According to SevenNet-0 (machine-learned potential), Ga4PAsSb2 (Amm2) has a formation energy of -0.22 eV per atom.
According to PET-OMAD-S (machine-learned potential), Mo2Si2C (P63/mmc) has a formation energy of -0.15 eV per atom.
According to optB88-vdW, BaC$_{8}$Sr$_{3}$ (C2) (remark: doubtful: it includes the strain energy of another functional's geometry) has a formation energy of -0.21 eV per atom.
According to vdW-DF2, F$_{2}$Mn$_{2}$OSr$_{2}$Te$_{2}$ (I4/mmm) has a formation energy of -2.20 eV per atom.
At the PET-OMAD-S (machine-learned potential) level, KNaS (Pnma) shows a formation energy of -0.87 eV per atom.
According to r2SCAN+rVV10, AlCHf$_{2}$ (R3m) (remark: doubtful: it includes the strain energy of another functional's geometry) has a formation energy of -0.78 eV per atom.
According to GGA-PBEsol, CaHfCu4Al2 (P-6m2) has a formation energy of -0.27 eV per atom.
At the SCAN level, CCuNSe (R3m) (remark: doubtful: it includes the strain energy of another functional's geometry) shows a formation energy of 0.23 eV per atom.
At the GGA-PBEsol level, Pt$_{2}$SnZn$_{2}$ (P-3m1) shows a formation energy of -0.37 eV per atom.
At the LDA level, NiSeY (Amm2) shows a formation energy of -1.14 eV per atom.
According to PET-OMat-S (machine-learned potential), AgHfSc$_{4}$ (P4/mmm) has a formation energy of -0.04 eV per atom.
According to GGA-PBEsol, BiIn$_{2}$O$_{6}$Sb (R3) has a formation energy of -1.41 eV per atom.
At the r2SCAN+SOC level, Be$_{2}$CdSe$_{5}$Zn$_{2}$ (R3m) shows a formation energy of -0.79 eV per atom.
According to WC, AlIn$_{2}$N$_{5}$Sc$_{2}$ (R-3m) (remark: doubtful: it includes the strain energy of another functional's geometry) has a formation energy of -1.19 eV per atom.
According to PET-OMat-S (machine-learned potential), TaAu (P4/nmm) has a formation energy of -0.08 eV per atom.
At the HSE level, ZrNiGe (P-62m) (remark: doubtful: it includes the strain energy of another functional's geometry) shows a formation energy of -0.81 eV per atom.
According to LDA, AlGa$_{3}$In$_{2}$P$_{6}$ (P-4m2) (remark: doubtful: it includes the strain energy of another functional's geometry) has a formation energy of -0.35 eV per atom.
According to r2SCAN+D3(BJ), HfNa$_{2}$O$_{3}$ (C2/c) has a formation energy of -2.79 eV per atom.
At the r2SCAN+D4 level, Br$_{2}$ClHNa$_{4}$ (P2/m) shows a formation energy of -1.53 eV per atom.
According to PET-OMAD-S (machine-learned potential), SiTaZr (I4/mmm) has a formation energy of -0.77 eV per atom.
According to PET-OMAD-S (machine-learned potential), Al$_{2}$In$_{2}$N$_{3}$Sb (Pmm2) has a formation energy of -0.39 eV per atom.
At the GGA-PBEsol level, Cs$_{3}$NbSe$_{3}$Te (R3m) shows a formation energy of -1.04 eV per atom.
According to LDA, AgMo$_{2}$Rh (Pmmm) (remark: doubtful: it includes the strain energy of another functional's geometry) has a formation energy of 0.18 eV per atom.
According to HSE, Cr$_{2}$La$_{2}$O$_{3}$S$_{2}$ (I4/mmm) (remark: not the ground state) has a formation energy of -2.46 eV per atom.
According to PET-MAD-S 1.6 (machine-learned potential), Ge$_{4}$Ta$_{3}$TiZr$_{4}$ (I-42m) has a formation energy of -0.73 eV per atom.
At the r²SCAN level, ScCoSi (P4/nmm) shows a formation energy of -0.77 eV per atom.
According to HSE, Ag$_{3}$As (Pm-3m) has a formation energy of 0.17 eV per atom.
At the RPA@r2SCAN level, CdMg$_{2}$O$_{3}$ (Immm) shows a formation energy of -2.38 eV per atom.
According to SOGGA, Mg$_{5}$Pd$_{3}$Zn$_{3}$Zr (Imm2) has a formation energy of -0.37 eV per atom.
According to GGA-PBEsol, KNa3S4O10 (Pm) has a formation energy of -1.58 eV per atom.
At the r²SCAN level, Rb2ZnCl4 (I4/mmm) shows a formation energy of -1.89 eV per atom.
According to MS2, Cs2HgTe (Fm-3m) (remark: doubtful: it includes the strain energy of another functional's geometry) has a formation energy of -0.76 eV per atom.